## Al-on-Ga substitution close to the Al$_{2}$O$_{3}$/GaN(0001) heterointerface, 6.1 Å deep in GaN from interface 1, the Ga-polar (0001) face of GaN in contact with Al$_{2}$O$_{3}$, 4-fold N coordinated
HISS results
remark: one site in one model; shallow levels aren't counted
stable charge state across the GaN band gap: 0.00 e

## nitrogen dangling bond with three Ga neighbours plus an added H atom, near the interface of Si$_{3}$N$_{4}$ grown on the polar faces of GaN, 1.1 Å from the Si$_{3}$N$_{4}$/N-face GaN(000$\bar{1}$) interface (interface 2), on the GaN side
HSE06 results
remark: one site in one model; shallow levels aren't counted; a lower structure may be missing
stable charge state across the GaN band gap: 0.00 e

## an O vacancy near the interface of Al2SiO5 on GaN(0001), 1.5 Å into the amorphous Al2SiO5 from interface 2, the N face, (000-1), of GaN against Al2SiO5, at a site bonded to 2 Al + 1 Si
HSE06 results
remark: one site in one model; shallow levels aren't counted; the defect moves or rebonds away from this site; its rebonding leaves an atom further out short of a bond; a lower structure may be missing
stable charge state across the GaN band gap: 2 e